{"compound": "FeH10P4O16", "space_group": "P-1", "method": "r²SCAN+U+rVV10", "θCW [K]": -2.6}
{"compound": "MgScB", "space_group": "P-3m1", "method": "r²SCAN", "rigidity modulus [GPa]": 57.1, "tensile modulus [GPa]": 137, "lateral contraction ratio ν": 0.20, "theoretical density [g/cm^3]": 2.66, "bulk modulus (K) [GPa]": 74.8, "AU": 1.6}